an O vacancy near the interface of amorphous La2O3 on amorphous SiO2 (1.2 Å into the amorphous SiO2 from interface 1, total charge 0, reaction: Si-Si + HF → Si-F + H-Si) was studied in r2SCAN+rVV10 (remark: one path at one site in one model; may include a change elsewhere in the stack; the products have a lower arrangement; not checked against measurements), where its ΔEFS vs. neutral site + HF(g) equals -1.90 eV.
a regular Al–O bond near the Al2O3/Ge(001) interface (0.9 Å into the amorphous Al2O3 from interface 1, the upper (001) face of Ge against Al2O3, total charge 0, reaction: Al-O + HF → Al-F + H-O) was studied in HISS (remark: one path at one site in one model; the end is hardly a minimum; not checked against measurements), where its ΔEFS vs. neutral site + HF(g) equals 0.72 eV.
Within r2SCAN+rVV10, an O vacancy near the interface of amorphous HfO2 on amorphous SiO2 (model 2) (1.2 Å into the amorphous SiO2 from interface 1, total charge 0, reaction: Si-Si + HF → Si-F + H-Si) (remark: one path at one site in one model; an end point may not be fully relaxed; may include a change elsewhere in the stack; the products have a lower arrangement; not checked against measurements) is found to have a ΔEFS vs. neutral site + HF(g) of -0.98 eV.